{"formula": "Au2InLa2", "sg": "P4/mbm", "xc": "r²SCAN", "density [g/cc]": 9.77, "energy above the lowest-energy combination of other phases [meV/atom]": -19, "crystal binding energy relative to isolated atoms [eV/atom]": 4.32, "Fermi-level density of states [per eV per atom]": 0.68}